With LDA, we obtain for a (101) film of TiH2 (about 8 Å thick, with F for the outermost H) a computed electronic band gap of 0.00 eV.

With HSE06@PBE, we obtain for a 2D slab of InGaSe2 (P63mc) (4-layer stack) a computed electronic band gap of 1.24 eV.

Calculations on the (11-20) surface plane of K2ClBr (R-3m) (t_film = 9.2 Å) with GGA-PBE yield a computed electronic band gap of 4.00 eV.

With r²SCAN, we obtain for β-silicon nitride (P63/m) a computed electronic band gap of 4.99 eV. As measured, Si3N4 (amorphous) has a band gap of 5.0 eV (298 K).

Calculations on YGaO3 (I4/mcm) with HSE06@PBE yield a computed electronic band gap of 5.49 eV.

With GGA-PBE, we obtain for AgHF2 (silver bifluoride) (R-3m) a computed electronic band gap of 1.54 eV.

Calculations on the (11-20) surface plane of beta-sodium disulfide (t_film = 8.9 Å) with GGA-PBEsol yield a computed electronic band gap of 1.38 eV.

With GGA-PBE, we obtain for the (0 0 1) surface plane of MnFe2CoNi2 (P2/m) (t_film = 6.1 Å) a computed electronic band gap of 0.00 eV.